Computed values

Mg₆Ga₅N [R3̄c, rhombohedral], neutral Ga vacancy (10-fold site), supercell size: 24 atoms by r2SCAN+SOC -> average DOS within approximately ±0.4 eV of the Fermi level 0.213 states/eV per atom
TaCo2Cu [P4/mmm] by HSE06 -> average DOS within approximately ±0.4 eV of the Fermi level 0.157 states/eV per atom